## Ga2PdRu (space group No. 225), neutral antisite palladium on the gallium sublattice (PdGa), 32-atom cell
hybrid DFT (HSE06) results
density of states within about 0.4 eV of the Fermi level: 0.236 states/eV per atom

## ZrHf4C2N3 (space group No. 12)
DFT (r2SCAN) results
formation energy: -1.65 eV/atom

## ordered InTe0.5Se0.5 (space group No. 164), sheet, 1 layer
r²SCAN+D3(BJ) results
computed smallest direct gap: 1.584 eV

## CoNi2Cu2Al5 (space group P4mm)
PET-OMat-S (machine-learned potential) results
lowest optical phonon at the zone centre (negative if imaginary): 86.60 cm⁻¹

## ZrTa2Si2 (space group P4/mbm), Hf substituting for Zr, 1 in 6
hybrid DFT (HSE06) results
remark: doubtful: it includes the strain energy of another functional's geometry
substitution energy: 0.02 eV

## ZnPt2Y (space group No. 123)
DFT-PBEsol results
density of states within about 0.4 eV of the Fermi level: 0.248 states/eV per atom

## YWN3 (space group C2/m), (010) surface, 5.3 Å film
DFT-PBEsol results
ionization potential: 4.85 eV

## AgBC4N4 (space group No. 215), lutetium-on-silver substitution (LuAg), 1 in 4
hybrid DFT (HSE06) results
remark: doubtful: differences from other cells or methods may come from unequal k-meshes, smearings or other settings
largest spin moment on one atom: 0.255 μB

## (100) BaH2TeO2F4 surface (space group No. 31), 8.2 Å film
hybrid DFT (HSE06) results
ionization potential: 7.94 eV

## KBr3 (space group No. 2)
DFT (r2SCAN) results
computed band gap: 1.80 eV

## (010) Sn2CuPdLa surface (space group No. 11), 11.1 Å film
hybrid DFT (HSE06) results
remark: doubtful: it includes the strain energy of another functional's geometry
surface energy: 1.06 J/m2

## (110) ZnAgAu2 surface (space group No. 123), 8.5 Å film
DFT (r2SCAN) results
density of states within about 0.2 eV of the Fermi level: 0.257 states/eV per atom